Simulation summary

aqueous conversion of [Y(C2H4O7P2)(H2O)4]⁻ (capped trigonal prismatic, singlet, ligand bound by 3 phosphoryl O, protonated at alcohol O) to [Y(C2H5O7P2)(OH)(H2O)4]⁻ (dodecahedral, singlet, ligand bound by 3 phosphoryl O, protonated at alcohol O and phosphoryl O), balanced by liquid water; ligand, in any protonation state: 1-hydroxyethane-1,1-diphosphonate; ωB97M-V/SMD//B3LYP-D4 with 12 explicit outer waters and a learned potential's vibrations (remark: not checked against measurements; unsure by about 10 kJ/mol); standard Gibbs free energy change at 25 °C: 9.0 kJ mol⁻¹
α-quartz SiO2, fluorine atom occupying an oxygen lattice site adjacent to a hafnium atom occupying a silicon lattice site (FO–HfSi), net spin 1 μB at charge 0 and 0 μB at charge -1, in a metastable form at charge 0; r²SCAN (remark: one charge is never the lowest (negative U); it has rearranged away from the named sites; this method missed its lab check); trap level Et − Ev (0/-1): 3.59 eV; trap depth Ec − Et (0/-1): 3.02 eV
adsorbed Ru(CO)5 on Ru(0001) with preadsorbed O at 10.1 atoms/nm², 1.59 nm² cell; r²SCAN+rVV10//rev-vdW-DF2 (remark: the same calculation in rev-vdW-DF2 missed its lab check on clean surfaces; an adsorbed state may be short-lived; a ligand is bound by another atom than usual; it may split as it lands); shift in adsorption energy vs. the clean surface (positive if weaker): 2.58 eV
amorphous indium gallium zinc oxide with an atomic ratio of In:Ga:Zn = 1:1:4, O atom (bonded to 1 Ga and 3 Zn; 3.06 Å from the defect) at interstitial H (charge -1; as H on metal; nearest metals Zn at 1.6 Å, Zn at 1.8 Å, Zn at 2.7 Å, Zn at 3.0 Å and Ga at 3.1 Å); r²SCAN (remark: such values missed their lab check; a learned potential made the glass; usually not the lowest form at this charge); ¹⁷O quadrupole coupling C_Q (eQV_zz/h): 3.21 MHz; quadrupolar asymmetry: 0.61
OH-terminated anatase TiO2(001) with 4.7 terminal OH groups per nm², reaction O-H* + TiCp(OMe)3 → O-Ti(C5H5)(OMe)2* + MeOH (first ligand exchange), 1.28 nm² cell; RPBE//r²SCAN+rVV10 (remark: r2SCAN+rVV10 missed its lab check on barriers; a higher saddle may lie on the way; a lower path may exist); forward reaction barrier from the adsorbed state: -1.02 eV; TS energy vs. separated reactants: 0.54 eV; reverse barrier height with respect to the products in their adsorbed state: 0.01 eV; overall energy barrier including desorption (largest rise from any state to a later one): 1.55 eV
β-Ga2O3 [C2/m], beryllium atom occupying a gallium lattice site adjacent to lithium at an interstitial site (Be_{Ga}–Li_{i}), in its lowest form at each charge; DD-r²SCAN (remark: not checked against measurements); relaxation volume ΔV_rel of the 0 charge state: 1.0 Å3; dE_f/dε for biaxial strain in the (001) plane, tension positive, q = 0: 0 meV/%; dE_f/dε (uniaxial stress ∥ [100], tensile ε > 0, q = 0): -94 meV/%
the product complex of the gas-phase protolysis Hf(CH3O)4 + HCOOH → Hf(CH3O)3(HCOO) + CH3OH, singlet; ωB97M-V//ωB97X-D3(BJ) (remark: not checked against measurements); enthalpy relative to the separated reactants at 298 K: -107.8 kJ mol⁻¹
gas-phase abstraction from Si(CH3)4 by atomic chlorine to form Si(CH2)(CH3)3 and HCl; ωB97M-V//ωB97X-D3(BJ); κ_Eckart (highest TS, 100 °C): 1; κ_Eckart (highest TS, 200 °C): 1; κ_Eckart (highest TS, 300 °C): 1; κ_Eckart (highest TS, 400 °C): 1
SiO2 on Si(001) (model 3), Si atom (bonded to 4 Si at 2.31 to 2.36 Å; 2.4 Å from the defect's centre; 4.8 Å into the Si from the interface) at a Si vacancy (charge +1; spin moment 1 μB; 3.4 Å into the Si from the interface) in a stack; HSE06 ΔSCF (remark: atoms' shifts narrowly missed their lab check; one small model of the interface; the mean of any spin-split line; atoms move off their sites; the defect has rebonded away from its first site; the frozen core made Si's shifts 12% too large in test molecules); Si 2p binding energy shift with respect to the same atom without the defect: 0.24 eV
amorphous In-Zn oxide (In:Zn = 1:2), O atom (bonded to 2 In and 2 Zn at 1.95 to 2.21 Å), defect-free, quenched sample 3; HSE06 on r²SCAN geometries (remark: such values missed their lab check; a learned potential made the glass); ¹⁷O quadrupole coupling C_Q (eQV_zz/h): -1.41 MHz
non-crystalline In-Ga oxide of metal composition In:Ga = 1:5, O atom (bonded to 3 Ga; 2.02 Å from the defect) at an O vacancy (charge +2; the missing O was bonded to 3 Ga; nearest metals Ga at 1.7 Å, Ga at 2.1 Å, Ga at 2.2 Å, Ga at 2.5 Å and Ga at 3.3 Å); r²SCAN (remark: not checked against measurements; a learned potential made the glass; without the cell's charged background, about 0.2 eV higher per unit of positive charge; with the core hole its sign may differ); initial-state O 1s core-level binding energy shift relative to the O average in the defect-free film: -0.44 eV; defect-induced initial-state shift in the O 1s binding energy of the same atom: -0.52 eV
IrSi [Pnma], Y migration by the vacancy mechanism, on Ir's site, paired with a vacancy of Ir, axes b < a < c; PBEsol on r²SCAN geometries (remark: the same calculation in r2SCAN missed its lab check; the whole cell distorts, so it may depend on the cell's size; an upper bound); Ea for diffusion at constant cv: 1.78 eV